r²SCAN+rVV10 predicts that Rh2AgGe (P4/mmm) has a density of states within about 0.2 eV of the Fermi level of 0.618 states/eV per atom and a mean Fermi velocity of 3.001 10⁵ m/s.
DFT (LDA) predicts that orthorhombic Zr4Sn3HfN2 (Fmmm) (at the lattice parameters of HfTi3Zr4N2) (remark: doubtful) has a density of states within about 0.2 eV of the Fermi level of 0.507 states/eV per atom.
HSEsol+SOC gives Lu3N2 (P-3m1) a density of states within about 0.2 eV of the Fermi level of 0.233 states/eV per atom.
DFT (PBEsol) predicts that tetragonal AlLuY2O (P4/mmm) (at 5 GPa) has a density of states within about 0.2 eV of the Fermi level of 0.532 states/eV per atom.